DFT results

Compound  System  Method  Remark  Result
Mo on Ru's site in amorphous Ru37Ta37N26  mean over sites  RPBE on r2SCAN geometries  not checked against measurements; a learned potential made the glass; only 2 sites gave a value; sites were chosen for an easy hop of the host's atom  vacancy binding energy, E$_b$, with a neighbouring Ru vacancy (positive if attractive) 0.12 eV; activation barrier for a jump into an adjacent vacant Ru site 0.97 eV; ΔQ relative to Ru self-diffusion (ΔE$_m$ − E$_b$, vacancy mechanism, E$_b$ > 0 for attraction) -0.51 eV
substitutional Al on the Ru site in amorphous Ru$_{46}$W$_{28}$N$_{26}$  mean of the per-site values  PBEsol on r2SCAN geometries  not checked against measurements; a learned potential made the glass; only 2 sites gave a value; sites were chosen for an easy hop of the host's atom  vacancy binding energy, E$_b$, with a neighbouring Ru vacancy (positive if attractive) 0.28 eV
substitutional Ag on the Ru site in amorphous Ru$_{70}$Ta$_{30}$  mean of the per-site values  RPBE on r2SCAN geometries  not checked against measurements; a learned potential made the glass; only 2 sites gave a value; sites were chosen for an easy hop of the host's atom  vacancy binding energy, E$_b$, with a neighbouring Ru vacancy (positive if attractive) 0.26 eV; activation barrier for a jump into an adjacent vacant Ru site 0.09 eV
substitutional Ta on the Ru site in amorphous Ru$_{37}$Ta$_{37}$N$_{26}$  mean of the per-site values  PBEsol on r2SCAN geometries  not checked against measurements; a learned potential made the glass; some hops differ from the host atom's; only 2 sites gave a value; sites were chosen for an easy hop of the host's atom  vacancy binding energy, E$_b$, with a neighbouring Ru vacancy (positive if attractive) 0.16 eV
Rh on Ru's site in amorphous Ru46W28N26  mean over sites  RPBE on r2SCAN geometries  not checked against measurements; a learned potential made the glass; only 2 sites gave a value; sites were chosen for an easy hop of the host's atom  vacancy binding energy, E$_b$, with a neighbouring Ru vacancy (positive if attractive) 0.11 eV
substitutional Y on the Ru site in amorphous Ru$_{50}$Ta$_{50}$  mean of the per-site values  PBEsol on r2SCAN geometries  not checked against measurements; a learned potential made the glass; only 2 sites gave a value; sites were chosen for an easy hop of the host's atom  vacancy binding energy, E$_b$, with a neighbouring Ru vacancy (positive if attractive) 1.05 eV
substitutional Al on the Ru site in amorphous Ru$_{80}$P$_{20}$  mean of the per-site values  RPBE on r2SCAN geometries  not checked against measurements; a learned potential made the glass; sites were chosen for an easy hop of the host's atom  vacancy binding energy, E$_b$, with a neighbouring Ru vacancy (positive if attractive) 0.15 eV; activation barrier for a jump into an adjacent vacant Ru site 0.43 eV
substitutional Rh on the Ru site in amorphous Ru$_{37}$Ta$_{37}$N$_{26}$  mean of the per-site values  PBEsol on r2SCAN geometries  not checked against measurements; a learned potential made the glass; only 1 site gave a value; sites were chosen for an easy hop of the host's atom  vacancy binding energy, E$_b$, with a neighbouring Ru vacancy (positive if attractive) 0.06 eV; ΔQ relative to Ru self-diffusion (ΔE$_m$ − E$_b$, vacancy mechanism, E$_b$ > 0 for attraction) -0.37 eV
substitutional Ir on the Ru site in amorphous Ru$_{70}$Ta$_{30}$  mean of the per-site values  PBEsol on r2SCAN geometries  not checked against measurements; a learned potential made the glass; sites were chosen for an easy hop of the host's atom  vacancy binding energy, E$_b$, with a neighbouring Ru vacancy (positive if attractive) 0.03 eV; activation barrier for a jump into an adjacent vacant Ru site 0.42 eV
Ti on Ru's site in amorphous Ru80P20  mean over sites  r²SCAN  not checked against measurements; a learned potential made the glass; sites were chosen for an easy hop of the host's atom  vacancy binding energy, E$_b$, with a neighbouring Ru vacancy (positive if attractive) 0.20 eV; activation barrier for a jump into an adjacent vacant Ru site 0.39 eV
Hf on Ru's site in amorphous Ru50Ta50  mean over sites  RPBE on r2SCAN geometries  not checked against measurements; a learned potential made the glass; only 2 sites gave a value; sites were chosen for an easy hop of the host's atom  vacancy binding energy, E$_b$, with a neighbouring Ru vacancy (positive if attractive) 0.26 eV; activation barrier for a jump into an adjacent vacant Ru site 0.21 eV
Rh on Ru's site in amorphous Ru50Ti50  mean over sites  PBEsol on r2SCAN geometries  not checked against measurements; a learned potential made the glass; sites were chosen for an easy hop of the host's atom  vacancy binding energy, E$_b$, with a neighbouring Ru vacancy (positive if attractive) 0.06 eV; activation barrier for a jump into an adjacent vacant Ru site 0.52 eV
substitutional Al on the Ru site in amorphous Ru$_{70}$Ta$_{30}$  mean of the per-site values  RPBE on r2SCAN geometries  not checked against measurements; a learned potential made the glass; sites were chosen for an easy hop of the host's atom  vacancy binding energy, E$_b$, with a neighbouring Ru vacancy (positive if attractive) 0.16 eV; activation barrier for a jump into an adjacent vacant Ru site 0.20 eV
substitutional Sn on the Ru site in amorphous Ru$_{50}$Ta$_{50}$  mean of the per-site values  PBEsol on r2SCAN geometries  not checked against measurements; a learned potential made the glass; only 1 site gave a value; sites were chosen for an easy hop of the host's atom  vacancy binding energy, E$_b$, with a neighbouring Ru vacancy (positive if attractive) 0.38 eV; activation barrier for a jump into an adjacent vacant Ru site 0.66 eV
B on Ru's site in amorphous Ru50Ta50  mean over sites  r²SCAN  not checked against measurements; a learned potential made the glass; some hops differ from the host atom's; only 2 sites gave a value; sites were chosen for an easy hop of the host's atom  vacancy binding energy, E$_b$, with a neighbouring Ru vacancy (positive if attractive) 0.14 eV
substitutional Cu on the Ru site in amorphous Ru$_{72}$B$_{28}$  mean of the per-site values  RPBE on r2SCAN geometries  not checked against measurements; a learned potential made the glass; some hops differ from the host atom's; sites were chosen for an easy hop of the host's atom  vacancy binding energy, E$_b$, with a neighbouring Ru vacancy (positive if attractive) 0.06 eV
substitutional Ag on the Ru site in amorphous Ru$_{80}$P$_{20}$  mean of the per-site values  r²SCAN  not checked against measurements; a learned potential made the glass; sites were chosen for an easy hop of the host's atom  vacancy binding energy, E$_b$, with a neighbouring Ru vacancy (positive if attractive) 0.42 eV; activation barrier for a jump into an adjacent vacant Ru site 0.66 eV
substitutional In on the Ru site in amorphous Ru$_{50}$Ta$_{50}$  mean of the per-site values  r²SCAN  not checked against measurements; a learned potential made the glass; only 1 site gave a value; sites were chosen for an easy hop of the host's atom  vacancy binding energy, E$_b$, with a neighbouring Ru vacancy (positive if attractive) 0.26 eV; activation barrier for a jump into an adjacent vacant Ru site 0.64 eV
substitutional W on the Ru site in amorphous Ru$_{80}$P$_{20}$  mean of the per-site values  PBEsol on r2SCAN geometries  not checked against measurements; a learned potential made the glass; sites were chosen for an easy hop of the host's atom  vacancy binding energy, E$_b$, with a neighbouring Ru vacancy (positive if attractive) 0.03 eV; activation barrier for a jump into an adjacent vacant Ru site 0.72 eV